Computed values

- tetragonal Zr₂WIn (space group P4/mmm): DFT-PBEsol formation energy per atom -0.17 eV atom⁻¹
- tetragonal MoAu₈ (space group I4/mmm): OFR2 average DOS within approximately ±0.2 eV of the Fermi level 0.572 states/eV per atom, spin polarization ratio near the Fermi energy 4.16 %, highest spin moment of any atom 2.400 μB
- hexagonal Hf₅Zn (space group P-62m): DFT-PBEsol elastic constant C33 197.2 GPa, elastic constant C44 51.63 GPa, Drude plasma energy ħω_p averaged over directions 1.667 eV, in-plane Drude plasma frequency 1.549 eV, free-carrier plasma energy in the c direction 1.881 eV, ⟨ρλ⟩ (orientational average) 40.65 10⁻¹⁶ Ω m²
- rhombohedral ZnSiO₃ (space group R3c): DFT-r2SCAN calculated density 5.612 g cm⁻³, avg. NN distance r_NN 1.817 angstrom, unit-cell parameter a 4.845 angstrom, cell parameter along the c axis 12.36 angstrom, average distance d_avg from Si to the 6 nearest atoms 1.803 angstrom; vs experiment: ZnSiO3 (amorphous): density 3.86 g/cm³ (glass)
- orthorhombic Ti₃Ta₂NbW₃Al₃ (space group Cmm2): DFT-HSE06 calculated E_gap 0.00 eV
- monoclinic KLiMgO₂ (space group C2/m): DFT-r2SCAN formation energy per atom -2.13 eV atom⁻¹
- monoclinic ordered ZnTe₀.₂₅Se₀.₇₅ (space group Cm): Stillinger-Weber (force field) bulk modulus B 58 GPa
- Hf2WTiSi4 (space group Pmm2): DFT-PBEsol frequency of the lowest Γ-point optical mode (negative values denote imaginary frequencies) 58.81 cm^-1
- rhombohedral HfSnPtSe₆ (space group R3), at p = 3 GPa: HSE06+D3(BJ) (remark: without LO-TO splitting) ω_max(Γ) 247 cm^-1
- trigonal Y₂O₂Se (space group P-3m1): DFT-r2SCAN unit-cell parameter a 3.832 angstrom, cell parameter along the c axis 6.805 angstrom, calculated density 5.540 g cm⁻³, avg. NN distance r_NN 2.415 angstrom, min. Y–1NN distance 2.276 angstrom, distance from Y to its farthest first-shell neighbor 2.284 angstrom
- tetragonal Li₂O (space group P4₂/mnm), uniaxially strained by -0.75% along [100]: DFT-PBEsol calculated E_gap 3.51 eV; vs experiment: unstrained Li2O (Fm-3m): band gap 8.0 eV (single crystal)
- Cu2SiO3 (space group Cmc21): DFT-r2SCAN (remark: doubtful) formation energy per atom -1.65 eV atom⁻¹